{"compound": "trigonal MoMnP2 (molybdenum manganese phosphide)", "space_group": "P-3m1", "method": "PET-OMat-S (machine-learned potential)", "lowest optical phonon at the zone centre (negative if imaginary) [cm⁻¹]": 177.4}
{"compound": "CuNi2O3", "space_group": "C2/m", "method": "SevenNet-l3i5 (machine-learned potential)", "lowest optical phonon at the zone centre (negative if imaginary) [cm⁻¹]": 112.5}
{"compound": "tetragonal SiGeO4", "space_group": "I4_1md", "system": "+2% uniaxial strain along [001]", "method": "PET-MAD-S 1.6 (machine-learned potential)", "lowest optical phonon at the zone centre (negative if imaginary) [cm⁻¹]": 211.0}
{"compound": "monoclinic Zr2HfSnTe8 (zirconium hafnium tin telluride)", "space_group": "P2/m", "method": "MACE-MPA-0 (machine-learned potential)", "lowest optical phonon at the zone centre (negative if imaginary) [cm⁻¹]": 25.92}
{"compound": "GaS (gallium sulfide)", "system": "atomically thin sheet", "method": "GGA-PBE", "lowest optical phonon at the zone centre (negative if imaginary) [cm⁻¹]": 68.24}
{"compound": "orthorhombic intermetallic CoPtPdNi", "space_group": "Cmmm", "method": "PET-OMat-S (machine-learned potential)", "lowest optical phonon at the zone centre (negative if imaginary) [cm⁻¹]": 69.14}
{"compound": "cubic intermetallic RbKAu2", "space_group": "Fm-3m", "system": "at 4 GPa", "method": "r²SCAN", "lowest optical phonon at the zone centre (negative if imaginary) [cm⁻¹]": 49.40}
{"compound": "Ir2NbMoO8", "space_group": "Pm", "method": "PET-OMat-S (machine-learned potential)", "lowest optical phonon at the zone centre (negative if imaginary) [cm⁻¹]": -79.66}
{"compound": "ZrNbSe4", "space_group": "P-3m1", "method": "GFN1-xTB (tight binding)", "remark": "doubtful: it relaxed to a cell whose proportions differ from the given one's by over 8%", "lowest optical phonon at the zone centre (negative if imaginary) [cm⁻¹]": -74.15}
{"compound": "orthorhombic BaSnTi2O6 (barium tin titanium oxide)", "space_group": "Amm2", "method": "SevenNet-l3i5+D3(BJ) (machine-learned potential)", "lowest optical phonon at the zone centre (negative if imaginary) [cm⁻¹]": 24.40}
{"compound": "fluorite-type CoSi2", "space_group": "Fm-3m", "system": "+0.8% biaxial strain in the (001) plane", "method": "GGA-PBEsol", "lowest optical phonon at the zone centre (negative if imaginary) [cm⁻¹]": 330.0}
{"compound": "zinc-blende InP", "space_group": "F-43m", "system": "-2.25% uniaxial strain along [110]", "method": "GFN1-xTB (tight binding)", "lowest optical phonon at the zone centre (negative if imaginary) [cm⁻¹]": 334.8}
{"compound": "tetragonal Ca3F2Br4", "space_group": "I4/mmm", "method": "PET-MAD-S 1.6 (machine-learned potential)", "lowest optical phonon at the zone centre (negative if imaginary) [cm⁻¹]": -27.57}
{"compound": "tetragonal AuCuSb (gold copper antimonide)", "space_group": "P4/nmm", "method": "MACE-MPA-0 (machine-learned potential)", "remark": "doubtful: it relaxed to a cell whose proportions differ from the given one's by over 8%", "lowest optical phonon at the zone centre (negative if imaginary) [cm⁻¹]": 39.47}
{"compound": "zinc-blende GaP", "system": "+2% uniaxial strain along [110], other dimensions held", "method": "LDA", "lowest optical phonon at the zone centre (negative if imaginary) [cm⁻¹]": 356.1}
{"compound": "SrCaO2", "space_group": "R-3m", "system": "at 6 GPa", "method": "PW91", "lowest optical phonon at the zone centre (negative if imaginary) [cm⁻¹]": 148.4}
{"compound": "L12 Pd3Sn", "space_group": "Pm-3m", "system": "-0.5% uniaxial strain along [111]", "method": "MACE-MPA-0+D3(BJ) (machine-learned potential)", "lowest optical phonon at the zone centre (negative if imaginary) [cm⁻¹]": 117.5}
{"compound": "tetragonal Ga2S2Te", "space_group": "I4_1md", "system": "at 1 GPa", "method": "PET-OMat-S+D3(BJ) (machine-learned potential)", "lowest optical phonon at the zone centre (negative if imaginary) [cm⁻¹]": 39.25}
{"compound": "cubic Ba2TiSnO6 (barium titanium tin oxide)", "space_group": "Fm-3m", "method": "GGA-PBEsol", "lowest optical phonon at the zone centre (negative if imaginary) [cm⁻¹]": 123.8}
{"compound": "orthorhombic Ga2S2Se", "space_group": "Imm2", "system": "-1.2% biaxial strain in the (100) plane", "method": "GGA-PBE", "lowest optical phonon at the zone centre (negative if imaginary) [cm⁻¹]": 43.26}
{"compound": "wurtzite BP", "space_group": "P63mc", "method": "RPBE", "lowest optical phonon at the zone centre (negative if imaginary) [cm⁻¹]": 214.0}
{"compound": "L12 TaIr3", "space_group": "Pm-3m", "method": "MACE-MPA-0 (machine-learned potential)", "lowest optical phonon at the zone centre (negative if imaginary) [cm⁻¹]": 121.0}
{"compound": "FeGeSi", "space_group": "Ima2", "method": "PET-OMat-S (machine-learned potential)", "lowest optical phonon at the zone centre (negative if imaginary) [cm⁻¹]": 143.4}
{"compound": "rhombohedral intermetallic Mn2Ag4GaSn", "space_group": "R-3m", "method": "PET-OMat-S (machine-learned potential)", "lowest optical phonon at the zone centre (negative if imaginary) [cm⁻¹]": 43.43}